{"compound": "Cu2O(100) with a bridging OH density of 5.6 nm⁻², as a model of the native oxide on Cu", "system": "reaction O-H* + MoF6 → O-MoF5* + HF, 10 Pa gas pressure, 1.43 nm² cell", "method": "transition-state theory on r2SCAN+rVV10", "remark": "this method missed its lab check on sticking probabilities; a spin crossing wasn't calculated", "log10(k_−1/s⁻¹) for the reverse step at 250 °C": 2.0, "log10 of the fraction of impinging molecules that react at 250 °C": 0.0}
{"compound": "amorphous Al2O3 surface with an OH density of 7.2 nm⁻²", "system": "reaction [C5H7O2]* + HfCl4 → Cl* + [C5H7O2]HfCl3* at a full inhibitor layer of acetylacetone (enol) (bound by Hacac + OH* → C5H7O2* + H2O; 3.6 per nm²), 10 Pa gas pressure, 1.11 nm² cell", "method": "transition-state theory on rev-vdW-DF2//r2SCAN+rVV10", "remark": "not checked against measurements; a product has no bond to the surface, and might desorb; an unconfirmed saddle; one patch of a glass that a learned potential made; the slab has a lower form; with estimated vibrations", "log10(k_−1/s⁻¹) for the reverse step at 250 °C": -4.0}
{"compound": "clean (111) surface of copper", "system": "reaction C6H6N* + H2 → aniline + H* at a full inhibitor layer of aniline (bound by aniline → C6H6N* + ½ H2; 5.4 per nm²), 10 Pa gas pressure, 1.48 nm² cell", "method": "transition-state theory on rev-vdW-DF2//r2SCAN+rVV10", "remark": "r2SCAN+rVV10 missed its lab check on layers' densities and losses; a higher saddle may lie on the way", "log10(k_−1/s⁻¹) for the reverse step at 250 °C": 4.0, "log10 of the fraction of impinging molecules that react at 250 °C": -8.8}
{"compound": "amorphous HfO2 surface with an OH density of 6.7 nm⁻²", "system": "reaction [C2H3O2]* + HfCp2Cl2 → Cl* + [C2H3O2]Hf(C5H5)2Cl* (HfCp2Cl2 = dichlorobis(cyclopentadienyl)hafnium) at a full inhibitor layer of acetic acid (bound by AcOH + OH* → C2H3O2* + H2O; 6.7 per nm²), 10 Pa gas pressure, 1.19 nm² cell", "method": "transition-state theory on rev-vdW-DF2//r2SCAN+rVV10", "remark": "not checked against measurements; a higher saddle may lie on the way; an unconfirmed saddle; in the adsorbed product the ligand only bridges to the surface; one patch of a glass that a learned potential made; with estimated vibrations", "log10(k_−1/s⁻¹) for the reverse step at 250 °C": 11.3}
{"compound": "clean (110) surface of molybdenum", "system": "reaction Mo(CO)6 → Mo(CO)5* + CO* at a full inhibitor layer of isopropanol (bound by iPrOH → C3H7O* + ½ H2; 3.9 per nm²), less one molecule per cell,, 10 Pa gas pressure, 1.54 nm² cell", "method": "transition-state theory on r2SCAN+rVV10", "remark": "not checked against measurements; from a constrained structure, not a true saddle; the inhibitors move aside, over an unknown barrier; with estimated vibrations", "log10(k_−1/s⁻¹) for the reverse step at 250 °C": 11.4, "log10 of the fraction of impinging molecules that react at 250 °C": 0.0}
{"compound": "clean (110) surface of tungsten", "system": "reaction HfCp(NMe2)3 → C11H22HfN3* + H* (by C-H scission; HfCp(NMe2)3 = (cyclopentadienyl)tris(dimethylamido)hafnium) at a full inhibitor layer of trimethoxy(phenyl)silane (bound by SiPh(OMe)3 → SiC9H13O3* + ½ H2; 1.3 per nm²), 10 Pa gas pressure, 1.48 nm² cell", "method": "transition-state theory on r2SCAN+rVV10", "remark": "not checked against measurements; other bonds change too; with estimated vibrations", "log10(k_−1/s⁻¹) for the reverse step at 250 °C": -1.6}
{"compound": "clean TiN(100)", "system": "reaction RuO4 → RuO3* + O* at a full inhibitor layer of butylphosphonic acid (bound by BuPO3H2 → PC4H10O3* + ½ H2; 5.6 per nm²), less one molecule per cell,, 10 Pa gas pressure, 1.78 nm² cell", "method": "transition-state theory on optB88-vdW//r2SCAN+rVV10", "remark": "not checked against measurements; a surface atom is drawn up, over an unknown barrier; from a constrained structure, not a true saddle; its electronic state is in doubt; with estimated vibrations", "log10(k_−1/s⁻¹) for the reverse step at 250 °C": 5.5, "log10 of the fraction of impinging molecules that react at 250 °C": 0.0}
{"compound": "clean (0001) surface of ruthenium", "system": "reaction HfCl4 → HfCl3* + Cl* at a full inhibitor layer of butylamine (bound by BuNH2 → C4H10N* + ½ H2; 2.5 per nm²), 10 Pa gas pressure, 1.57 nm² cell", "method": "transition-state theory on optB88-vdW//r2SCAN+rVV10", "remark": "not checked against measurements; the inhibitors move aside, over an unknown barrier; with estimated vibrations", "log10(k_−1/s⁻¹) for the reverse step at 250 °C": 10.0, "log10 of the fraction of impinging molecules that react at 250 °C": -0.9}